DFT results

A (100) film of Y4ScSb5 (about 14 Å thick ({310} on the underlying cubic axes), with Lu for the outermost Y) was studied in DFT (PBEsol), where its mean nearest-neighbour distance equals 2.944 Å, its height difference Δz between the highest and lowest atoms equals 13.79 Å and its distance from a substituted site to the nearest host atom in the film equals 2.862 Å.
The (111) surface of Ra2Sn (Fm-3m) (14.7 Å film) was studied in HSE06 hybrid DFT, where its mean nearest-neighbour distance equals 3.750 Å, its slab thickness between the outermost nuclei equals 12.60 Å and its minimum interatomic distance equals 3.742 Å.
A 2D form of MoW3S7Se (Pm, no. 6) (number of layers: 1) was studied in r2SCAN+D3(BJ), where its mean nearest-neighbour distance equals 2.413 Å, its height difference Δz between the highest and lowest atoms equals 3.325 Å, its unit cell dimension a equals 3.187 Å and its cell parameter along the b axis equals 11.04 Å.
Within HSE06 hybrid DFT, the (010) face of KRbS (Pnma, no. 62) (9.9 Å thick film) is found to have a mean nearest-neighbour distance of 3.113 Å, a slab thickness between the outermost nuclei of 8.137 Å and a minimum interatomic distance of 3.018 Å.